DFT results

1. Hf0.85Lu0.09Si0.06O0.78N0.78 glass: r²SCAN with HSE06's shift (remark: a learned potential made the glass) theoretical Tauc band gap 3.15 eV, refractive index at 633 nm 2.438
2. TiO2–Bi2O3–WO3 glass (80.7 mol% TiO2, 10.5 mol% Bi2O3, 8.8 mol% WO3): r²SCAN+rVV10 (remark: a learned potential made the glass) mass per unit volume 5.395 g cm⁻³, E 93.7 GPa, average cation coordination 5.70, average distance between bonded atoms 2.024 Å, energy of formation from the elements -2.89 eV atom⁻¹
3. Se35As29Te25Ge11 glass: DFT (r2SCAN) (remark: a learned potential made the glass) DC dielectric constant 13.9
4. Se52Sb40Te8 glass: r²SCAN with HSE06's shift (remark: a learned potential made the glass; this method failed a lab check: Tauc gap, between like materials) theoretical Tauc band gap 1.25 eV
5. amorphous Si48.5Al40.5La11 oxide: DFT (r2SCAN) (remark: a learned potential made the glass) theoretical bandgap with tail states 4.13 eV
6. Sb60S21Ge10Te9 glass: r²SCAN with HSE06's shift (remark: a learned potential made the glass) refractive index at 1550 nm 4.961
7. Si0.63La0.37O0.56N0.84 glass: DFT (r2SCAN) (remark: a learned potential made the glass) DC dielectric constant 15.5
8. S40Sb36Ge24 glass: r²SCAN with HSE06's shift (remark: a learned potential made the glass; this method failed a lab check: Tauc gap, between like materials) theoretical Tauc band gap 0.687 eV
9. As45Te30Se20Ge5 glass: r²SCAN with HSE06's shift (remark: a learned potential made the glass; this method failed a lab check: Tauc gap, between like materials) theoretical Tauc band gap 1.00 eV
10. Si0.94Ca0.06O0.78N0.78 glass: r²SCAN+rVV10 (remark: a learned potential made the glass) mass per unit volume 2.753 g cm⁻³, E 153 GPa, average cation coordination 4.10, average distance between bonded atoms 1.765 Å, energy of formation from the elements -1.94 eV atom⁻¹
11. ZnO–Ga2O3–Al2O3 glass (75 mol% ZnO, 16.2 mol% Ga2O3, 8.8 mol% Al2O3): r²SCAN with HSE06's shift (remark: a learned potential made the glass) refractive index at 633 nm 1.912
12. amorphous Ti80Zr20 oxide: r²SCAN+rVV10 (remark: a learned potential made the glass) mass per unit volume 4.290 g cm⁻³, E 127 GPa, average cation coordination 5.94, average distance between bonded atoms 1.992 Å, energy of formation from the elements -3.37 eV atom⁻¹
13. amorphous Ge10Se90: r²SCAN+rVV10 (remark: a learned potential made the glass) mass per unit volume 4.217 g cm⁻³, E 12.2 GPa, mean coordination number 2.20, average distance between bonded atoms 2.368 Å, energy of formation from the elements 9.53e-05 eV atom⁻¹
14. Si0.74Mg0.26O0.89N0.57 glass: r²SCAN+rVV10 (remark: a learned potential made the glass) mass per unit volume 2.764 g cm⁻³, E 142 GPa, average cation coordination 4.16, average distance between bonded atoms 1.795 Å, energy of formation from the elements -2.18 eV atom⁻¹
15. Te49Ge29As22 glass: r²SCAN with HSE06's shift (remark: a learned potential made the glass; this method failed a lab check: Tauc gap, between like materials) theoretical Tauc band gap 0.540 eV
16. amorphous Si50La25Ti25 oxide: DFT (r2SCAN) (remark: a learned potential made the glass) DC dielectric constant 12.2
17. amorphous Si56La35Sr9 oxide: DFT (r2SCAN) (remark: a learned potential made the glass) DC dielectric constant 11.5
18. Te50Si35Se15 glass: r²SCAN+rVV10 (remark: a learned potential made the glass) mass per unit volume 4.065 g cm⁻³, E 15.5 GPa, mean coordination number 2.71, average distance between bonded atoms 2.478 Å, energy of formation from the elements -0.0679 eV atom⁻¹
19. SnO2–GeO2–WO3 glass (54 mol% SnO2, 26 mol% GeO2, 20 mol% WO3): r²SCAN+rVV10 (remark: a learned potential made the glass) mass per unit volume 5.894 g cm⁻³, E 80.6 GPa, average cation coordination 5.31, average distance between bonded atoms 1.959 Å, energy of formation from the elements -1.80 eV atom⁻¹
20. ZnO–B2O3–GeO2–SiO2 glass (45.5 mol% ZnO, 13.6 mol% B2O3, 20.5 mol% GeO2, 20.5 mol% SiO2): r²SCAN with HSE06's shift (remark: a learned potential made the glass) refractive index at 633 nm 1.699
21. Nb2O5–ZrO2–HfO2 glass (33.3 mol% Nb2O5, 60 mol% ZrO2, 6.7 mol% HfO2): DFT (r2SCAN) (remark: a learned potential made the glass) DC dielectric constant 23.3
22. amorphous Ge35Sb15Te50: r²SCAN with HSE06's shift (remark: a learned potential made the glass; this method failed a lab check: Tauc gap, between like materials) theoretical Tauc band gap 0.470 eV
23. Si0.89Al0.11O0.28N1.11 glass: r²SCAN with HSE06's shift (remark: a learned potential made the glass) theoretical Tauc band gap 4.79 eV, refractive index at 633 nm 1.927
24. Se46Ge38In16 glass: r²SCAN with HSE06's shift (remark: a learned potential made the glass) refractive index at 1550 nm 3.929
25. Si0.94B0.06O0.25N1.15 glass: r²SCAN+rVV10 (remark: a learned potential made the glass) mass per unit volume 2.934 g cm⁻³, E 224 GPa, average cation coordination 3.98, average distance between bonded atoms 1.715 Å, energy of formation from the elements -1.32 eV atom⁻¹
26. Ge40S40Si20 glass: a learned potential density (d) 2.999 g cm⁻³, atomic density (N) 38.03 atoms/nm³, mean coordination number 3.161
27. Se47Ge33Te20 glass: r²SCAN with HSE06's shift (remark: a learned potential made the glass) refractive index at 1550 nm 2.860
28. SiO2–CaO–P2O5 glass (66.7 mol% SiO2, 29.2 mol% CaO, 4.2 mol% P2O5): r²SCAN+rVV10 (remark: a learned potential made the glass) mass per unit volume 2.640 g cm⁻³, E 65.8 GPa, average cation coordination 4.61, average distance between bonded atoms 1.909 Å, energy of formation from the elements -3.05 eV atom⁻¹
29. amorphous Ni46Fe31B15Cu8: DFT (r2SCAN) (remark: a learned potential made the glass) mass per unit volume 8.122 g cm⁻³, mean coordination number 12.1, average distance between bonded atoms 2.447 Å, energy of formation from the elements 0.00863 eV atom⁻¹
30. Se59As41 glass: r²SCAN with HSE06's shift (remark: a learned potential made the glass; this method failed a lab check: Tauc gap, between like materials) theoretical Tauc band gap 1.54 eV
31. amorphous Ti88Bi12 oxide: r²SCAN+rVV10 (remark: a learned potential made the glass) mass per unit volume 4.675 g cm⁻³, E 105 GPa, average cation coordination 5.77, average distance between bonded atoms 2.005 Å, energy of formation from the elements -3.10 eV atom⁻¹
32. amorphous Ge20Si6Se40Te34: r²SCAN+rVV10 (remark: a learned potential made the glass) mass per unit volume 4.582 g cm⁻³, E 15.4 GPa, mean coordination number 2.55, average distance between bonded atoms 2.491 Å, energy of formation from the elements -0.115 eV atom⁻¹